- Mg2InC (P-3): r2SCAN cell volume per atom 21.2 Å³/atom
- GeMgP₄Sr₃ (P2₁/c, #14): r2SCAN magnetic moment 0.00 μB per atom
- gallium silicide (Ga₂Si) (P6₃/mmc, #194): r2SCAN crystallographic density Dx 4.40 g/cm³, decomposition energy ΔEd (compound minus competing phases) 201 meV atom⁻¹, E_coh per atom 3.25 eV atom⁻¹, DOS at EF 0.36 per eV per atom
- AlO₆SbSi (P321, #150): r²SCAN+rVV10 cell volume per atom 9.1 Å³/atom
- Cs₉O₂₄SrTcW₅ (P1, #1): HSE06 cell volume per atom 25.4 Å³/atom
- Au₃F₄IrO (Cmme, #67): r²SCAN+rVV10 (remark: the magnetic order is undecided) maximum atomic magnetic moment μ_max 0.36 Bohr magnetons, magnetisation μ0M 0.07 T, unsigned degree of spin polarisation at EF 68 %, energy gain of the FM state over the most stable alternative spin configuration 0.0 meV per magnetic atom
- Ba2Nb2O5 (I4/mmm): r2SCAN crystallographic density Dx 6.54 g/cm³, decomposition energy ΔEd (compound minus competing phases) 60 meV atom⁻¹, E_coh per atom 6.31 eV atom⁻¹, DOS at EF 0.29 per eV per atom
- silver mercury indium telluride (AgHg₂InTe₄) (P4̄2m, #111), (102) slab: r2SCAN surface energy γ 0.22 J/m²